Calculated properties

| crystal | space group | case | functional | remark | result |
|---|---|---|---|---|---|
| CNH2 on Al/Cu-terminated η2-CuAl(001) (axis setting b < c < a) | - | - | r²SCAN+rVV10//rev-vdW-DF2 | the same calculation in rev-vdW-DF2 missed its lab check | formation energy taking CH4(g), NH3(g) and H2(g) as reference states 2.29 eV |
| gallium zinc oxide (amorphous, 1 Ga per 1 Zn) | - | O atom (bonded to 2 Ga and 1 Zn; 3.49 Å from the defect) at an O vacancy holding one H (charge +1; as H on metal; the missing O was bonded to 2 Ga and 1 Zn; nearest metals Ga at 1.8 Å, Zn at 2.0 Å, Ga at 3.1 Å, Ga at 3.5 Å and Zn at 3.6 Å) | LAK on r²SCAN geometries | such values missed their lab check; a learned potential made the glass | ¹⁷O quadrupole coupling C_Q (eQV_zz/h) 5.79 MHz |
| α-gallium mononitride | - | complex formed by a Mn-for-Ga substitution and a Ca-for-Ga substitution (Mn(Ga)–Ca(Ga)), charge 0, spin 3/2, about Cs symmetry, nucleus: Mn with 4 N at 1.77 to 1.93 Å, part of the defect and with the most spin | PBEsol on HSE06 geometries | - | integrated spin magnetization in the atom's Voronoi volume 2.637 electrons |
| SiO2 film on Si3N4 | - | N vacancy (charge -3; 6.2 Å into the amorphous Si3N4 from the interface; nearest its centre are Si at 1.4 Å, Si at 1.7 Å and Si at 1.8 Å) in a stack | PBEsol on HSE06 geometries | atoms' shifts narrowly missed their lab check; one small model of the interface; not converged with the cell's size | defect-induced Si 2p BE shift in the initial-state approximation (one atom, 1.4 Å from the defect center) -1.37 eV; defect-induced Si 2p BE shift in the initial-state approximation (one atom, 1.7 Å from the defect center) -1.87 eV; defect-induced Si 2p BE shift in the initial-state approximation (one atom, 1.8 Å from the defect center) -2.29 eV; defect-induced N 1s BE shift in the initial-state approximation (one atom, 2.1 Å from the defect center) -0.91 eV; defect-induced N 1s BE shift in the initial-state approximation (one atom, 2.5 Å from the defect center) -1.48 eV; defect-induced N 1s BE shift in the initial-state approximation (one atom, 2.8 Å from the defect center) -1.26 eV |
| NH2NH(a) → NH2(a) + NH(a) on the rhodium (100) surface | - | - | harmonic transition-state theory on r²SCAN+rVV10//rev-vdW-DF2 | the same calculation in rev-vdW-DF2 missed its lab check on barriers | log₁₀ of the forward rate constant kf (s⁻¹) at 200 °C 7.8; log₁₀ of the forward rate constant kf (s⁻¹) at 300 °C 8.9; log₁₀ of the forward rate constant kf (s⁻¹) at 400 °C 9.6; log10 of the backward rate constant in site⁻¹ s⁻¹ at 300 °C and unit coverages -7.6 |
| pristine surface of amorphous HfO2 | - | C atom (in C3H9Si; bonded to 3 H and Si; C-Si 1.90 Å) of reacted SiMe3Cl (split into C3H9Si (on O) and Cl (on Hf)), coverage 0.84 per nm² | r²SCAN on r²SCAN+rVV10 geometries | one small patch, and a learned potential made the glass; other products may be lower | C Bader charge (ground state) -0.69 e; Bader charge of C with the core hole (hole charge included) -1.38 e; adsorbate Bader electron gain in the core-hole state (overstates charge transfer) 0.14 |
| a-InGaZnO (In:Ga:Zn = 1:1:2) | - | O atom (neighbours Ga at 1.82 Å (which has 4 O), Zn at 2.06 Å (4 O), Zn at 2.06 Å (4 O), Zn at 2.07 Å (4 O)), defect-free, quenched sample 7, 1 eV broadening, energy scale calibrated to ZnO's measured peak | LAK with a full core hole on r²SCAN geometries | not checked against measurements; a learned potential made the glass | cross section at the 1st of 3 maxima in the O K-edge NEXAFS spectrum 1.05 Mb; O K-edge XAS intensity at the top of peak 2 of 3 (as a cross section) 0.70 Mb; peak absorption cross section σ_peak at the oxygen K edge (3rd peak out of 3) 0.46 Mb |
| wurtzite AlN | P63mc | Hf on Al's site next to a vacancy of N, charge +1, spin 1/2, about Cs symmetry, nucleus: N with 4 Al at 1.87 to 1.90 Å, 3.61 Å from the atom with the most spin, mean of 2 alike | DFT-HSE06 | - | isotropic hyperfine parameter A_iso of ¹⁴N 17.1 MHz; dipolar hyperfine coupling T of ¹⁴N (A∥ = A_iso + 2T) 2.86 MHz; ¹⁴N NQCC -0.14 MHz; EFG asymmetry parameter η 0.86; integrated spin magnetization in the atom's Voronoi volume 0.060 electrons; s contribution to the site's PAW-sphere spin magnetisation 0.006 electrons |
| reaction Ru(acac)2(CO)2* → Ru(acac)2(CO)* + CO* on Al-terminated RuAl(100) precovered with 1.9 acac per nm² | - | 1.61 nm² cell, acac: acetylacetonate | RPBE//rev-vdW-DF2 | any barrier to entering the layer is left out | transition-state energy relative to the gas-phase reactant 1.11 eV |
| α-quartz SiO2 | P3221 | Al on Si's site next to Ge on Si's site, net spin 2 μB at charge +1 and 1 μB at charge 0, in a metastable form at charge +1 | DFT-HSE06 | the pair isn't bound at some charges; from an extrapolated curve; such values missed their lab check | E_rel (q = +1, from the q = 0 geometry) 0.76 eV; Huang–Rhys factor on the q = +1 potential energy surface, starting from the q = 0 structure 18 |
| polar orthorhombic (Pca21) HfO2 with Sc on 12.5% of the cation sites and Mo on 6.25% of the cation sites | - | stress-free, one quasi-random Hf26Sc4Mo2O64 cell, uniform polarization reversal with oxygen crossing the cation planes, through Pbcm | DFT-PBEsol | the same calculation in r2SCAN+rVV10 missed its lab check; real films switch at far lower fields | theoretical intrinsic coercivity from the steepest slope of the polarization-reversal path, forward 18.8 MV/cm; Ec (intrinsic, max. path slope, backward) 18.6 MV/cm |
| c-elemental silicon | - | complex formed by a substitutional Sn impurity and a substitutional Au impurity (Sn(Si)–Au(Si)), charge +1, spin 1, about C3v symmetry, nucleus: Si with 4 Si at 2.35 to 2.36 Å, 7.72 Å from the atom with the most spin, mean of 6 alike | DFT-HSE06 | the ground state is unsure; the isotropic part lacks core polarization | ²⁹Si Fermi contact term -2.59 MHz; b(²⁹Si) (A∥ = a + 2b) -1.01 MHz |
| reaction Ni(dmap)2(g) + 2 Al(C2H5)3(g) → Ni(s) + 2 Al(C2H5)2(dmap)(g) + 2 C2H4(g) + H2(g) | - | dmap: 1-dimethylamino-2-propoxide | r²SCAN+rVV10//rev-vdW-DF2 | this method missed its lab check, putting depositions too far uphill | ΔE_elec of reaction -2.20 eV; ΔG_rxn (200 °C, each gas at 1 bar) -3.52 eV; ΔG_rxn (300 °C, each gas at 1 bar) -3.75 eV; ΔG_rxn (400 °C, each gas at 1 bar) -3.98 eV |
| beta-Ga2O3 (010) (clean surface) | - | surface O atom (bonded to H and 2 Ga; 0.1 Å below the adsorbate-free surface's top heavy atom) beside reacted H2S (split into SH (on Ga) and H (on O)), coverage 0.73 per nm² | r²SCAN ΔSCF on r²SCAN+rVV10 geometries | its lab check passed, but had no case like this; the surface is metastable, as it has a lower form; other products may be lower | O 1s binding energy (referenced to the vacuum level of the adsorbate-free surface, calibrated to one measured line) 538.53 eV; O 1s core-level shift with respect to the substrate line 2.18 eV; initial-state part of BE(O 1s) − BE(substrate O 1s) 1.33 eV; O 1s final-state shift vs. the substrate line 0.85 eV |
| a-InGaZnO (In:Ga:Zn = 3:2:1) | - | O atom (bonded to 4 In; 2.73 Å from the defect) at an O vacancy (charge +2; the missing O was bonded to 4 In; nearest metals In at 2.2 Å, In at 2.4 Å, In at 2.5 Å, In at 2.5 Å and In at 3.0 Å) | LAK on r²SCAN geometries | such values missed their lab check; a learned potential made the glass | ¹⁷O quadrupole coupling C_Q (eQV_zz/h) 3.50 MHz |
| WSi2 | I4/mmm | Y on W's site, rich limits set by the pure elements or spontaneous vacancies, ignoring other compounds | optB86b-vdW on r²SCAN geometries | not checked against measurements; may not be converged with the cell's size | solution energy of Y under W-rich conditions, relative to bulk Y 2.34 eV; solution energy of Y under Si-rich conditions, relative to bulk Y 1.42 eV |
| O vacancy with Mg in place of Hf beside it near the interface of amorphous HfO2 on amorphous SiO2 | - | 0.3 Å into the amorphous HfO2 from interface 1 | TASK | one site in one model; a metastable level in HSE06; the glass itself may hold the carrier; the same calculation in HSE06 missed its lab check | ε(0/-1) − E_VBM, a-HfO2 4.97 eV |
| cubic aluminum monophosphide | - | Li-for-Al substitution (Li(Al)) | DFT-HSE06 | a charge may not be stable | (+1/0) donor level above the valence band 0.01 eV; donor ionization energy (+1/0) 2.27 eV; acceptor ionization energy (0/-1) 0.67 eV; (0/-1) acceptor level below the conduction band 1.61 eV; (-1/-2) double acceptor level above the valence band 0.90 eV; (-1/-2) double acceptor level below the conduction band 1.38 eV |
| pristine surface of amorphous Al2O3 | - | Cl atom (in Cl3Zr; bonded to Zr; one of 2 alike) of reacted ZrCl4 (split into Cl3Zr (on Al and O) and Cl (on Al)), coverage 0.90 per nm² | r²SCAN ΔSCF on r²SCAN+rVV10 geometries | its lab check passed, but had no case like this; one small patch, and a learned potential made the glass; other products may be lower | Cl 2p3/2 binding energy (referenced to the vacuum level of the adsorbate-free surface, calibrated to one measured line) 204.92 eV |
| rock salt magnesium monoxide | - | migration of the Pt interstitial, path: the lowest for long-range travel, charge 0 | DFT-HSE06 | not checked against measurements | lowest principal component of the activation elastic dipole tensor, transition state minus the orientation average of the ground state (positive if the crystal expands) -5.2 eV; middle eigenvalue of ΔP = P_saddle − ⟨P_ground state⟩, with ⟨ ⟩ the average over orientations (positive for lattice expansion) 0.3 eV; largest principal value of the saddle-point elastic dipole tensor relative to the orientationally averaged ground-state dipole tensor (positive for lattice expansion) 5.7 eV |
| *SiBrCH3 → *SiCH3 + *Br over Mo(110) | - | - | r²SCAN+rVV10//rev-vdW-DF2 | not checked against measurements | reaction energy relative to isolated adsorbed species, without coadsorbate interactions -1.95 eV |
| cobalt monoaluminide (CoAl) | Pm-3m, cubic | isolated [110] wire in vacuum, 1.74 nm in diameter,, 84 atoms per repeat, as Al42Co42 | RPBE on rescaled PBEsol geometries | not checked against measurements | per-atom excess energy E_exc vs. bulk (0 K) 0.398 eV/atom; effective surface energy γ_eff at 0 K (excess energy per nominal area) 2.38 J/m² |
| vacant As site near the interface of Al2O3 with As-terminated In0.5Ga0.5As(001) | - | 9.7 Å into the In0.5Ga0.5As from interface 1, the upper As-terminated (001) face of In0.5Ga0.5As against Al2O3, at a site bonded to 2 Ga + 2 In | TASK | one site in one model; a metastable level in HSE06; the same calculation in HSE06 missed its lab check | +1/0 CTL relative to the In0.5Ga0.5As VBM 0.62 eV |
| Ni at the Σ7 (0001) twist grain boundary in hcp Ru | - | one solute atom per 1.33 nm² | DFT-r2SCAN | not checked against measurements | energy change on moving the solute from a substitutional site in bulk Ru to its most stable site on either fracture surface -0.39 eV |
| a-InGaZnO (In:Ga:Zn = 3:1:1) | - | Ga atom (with a share of the trapped electrons; neighbours O at 1.89, 1.89 and 1.93 Å; nearest metal Ga at 2.45 Å; 4.5 Å from the defect) at interstitial H (charge -1; as a hydroxyl; nearest metals Zn at 2.5 Å, In at 2.6 Å, In at 2.6 Å, Ga at 2.6 Å and In at 2.9 Å) | LAK on r²SCAN geometries | such values missed their lab check; a learned potential made the glass; metals trap two of the electrons, and in HSE06 such forms are almost never as stable as charge +1; includes a lasting rearrangement of the glass | ⁷¹Ga NMR quadrupolar coupling parameter C_Q -17.3 MHz; EFG asymmetry parameter η 0.38 |
| Cl⁺ fragment ion production via e⁻ + MoCl5(OH) → MoCl4(OH) + Cl⁺ + 2e⁻ in the gas phase | - | - | CCSD(T)//ωB97X-D3(BJ) | not checked against measurements; some of this molecule's thresholds have a large triples correction | thermochemical threshold Eth(0 K) 14.22 eV |
| monoclinic ZrO2 | P21/c | Ga on Zr's site next to Ga on Zr's site, charge 0 | DFT-r2SCAN | such values missed their lab check | ΔEB(O 1s) w.r.t. perfect bulk (initial-state approx., 1 atom, 5.0 Å from defect center) 0.34 eV; ΔEB(O 1s) w.r.t. perfect bulk (initial-state approx., 1 atom, 5.2 Å from defect center) 0.07 eV |
| OH⁻ attack on a SiF3-OSi(OH)3 cluster representing SiO2 with Si–O bond rupture in aqueous medium | - | 6 further explicit waters, etchant at 1 mol/L, associative path | ωB97M-V/SMD//B3LYP-D4 | this method missed its lab check | electronic energy of INT3 (adduct) relative to the separated reactants -161.6 kJ/mol; E(TS4) − E(separated reactants), 2 H transfers -118.1 kJ/mol; E_rel of intermediate 4 (adduct, electronic energy, zero at isolated reactants) -121.0 kJ/mol; electronic energy of transition state 5 (H transfer) vs. separated reactants -118.7 kJ/mol; electronic energy of the fifth intermediate (adduct) relative to the separated reactants -133.6 kJ/mol; electronic energy of the product complex relative to the isolated reactants -165.4 kJ/mol |
| Ge(111), with one H on each top Ge atom | - | etch step (*Ge)3Ge• + BCl3(g) → (*Ge)3GeCl + BCl2(g) (the dangling bond taking Cl from BCl3), 1.25 nm² cell | RPBE//r²SCAN+rVV10 | not checked against measurements | E(separated products) − E(separated reactants) 1.40 eV; reaction energy from separated reactants to adsorbed products 1.52 eV; desorption energy E_des of the volatile product -0.12 eV |
| Si0.5Ge0.5(100) with mixed Si-OH/Ge-H dimer termination, on alternate sides of the row | - | etch step (*GeH)(*Si)2Si(OH) + HF(g) → (*Si)2SiF(OH) + *GeH2 (HF breaking the Si-Ge dimer bond), at a site where one Si atom starts bonded to O at 1.66, Si at 2.35, Si at 2.37, Ge at 2.47 Å, 1.22 nm² cell | rev-vdW-DF2//r²SCAN+rVV10 | not checked against measurements; one random arrangement of the alloy | adsorption energy E_ads prior to reaction, with negative values for exothermic adsorption -0.64 eV; ΔE from the separated reactants to the product -1.39 eV |
| the reaction Ir(MeCp)(chd)* → Ir(chd)* + (MeCp)* on Ir(111) precovered with 5.6 NH per nm² | - | 1.61 nm² cell, chd: 1,3-cyclohexadiene | harmonic transition-state theory on optB88-vdW//rev-vdW-DF2 | the same calculation in rev-vdW-DF2 missed its lab check on clean surfaces' barriers; the layer has a lower arrangement that the search missed; the search may have missed a lower arrangement of the layer; DFT didn't follow the whole path; may be too fast, as any rise to the separated fragments isn't counted | log₁₀ of the forward rate constant kf (s⁻¹) at 200 °C -5.3; log₁₀ of the forward rate constant kf (s⁻¹) at 300 °C -2.0; log₁₀ of the forward rate constant kf (s⁻¹) at 400 °C 0.4; log10 of the reactive sticking probability at 300 °C, assuming no blocking by the layer -9.8 |
| rhodium monosilicide (RhSi) | Pnma, orthorhombic | hafnium impurity atoms dissolved, rich limits set by the pure elements or spontaneous vacancies, ignoring other compounds | RPBE on r²SCAN geometries | the same calculation in r2SCAN missed its lab check; may not be converged with the cell's size; this route is in doubt | activation energy for Rh-vacancy-mediated diffusion at equilibrium under Rh-rich conditions, referenced to the most stable site 6.78 eV; equilibrium activation energy Q for diffusion via Rh vacancies in the Si-rich limit, measured from its lowest-energy site 3.39 eV |